Sc3ZrO (Cm)
functional: Meep, on r2SCAN
wire-grid polarizer extinction ratio at 248 nm: 20.6 dB
optical transmission through the wire-grid polarizer (WGP) at 248 nm: 43 %

Sc5Ga3 (C2/m)
functional: Meep, on r2SCAN
wire-grid polarizer extinction ratio at 248 nm: 33.6 dB
optical transmission through the wire-grid polarizer (WGP) at 248 nm: 44 %